Computed values

Formula	Space group	Case	Method	Result
CaV4O8(010) slab	No. 8	CaV4O8-terminated, with CaV4O8 beneath	DFT (r2SCAN)	surface relaxation Δz of the outer Ca atoms (relative to the slab center, outward positive) 0.30 Å
Ir0.5Rh0.5O2	P42/mnm	random alloy	DFT (r2SCAN)	E_form -0.97 eV atom⁻¹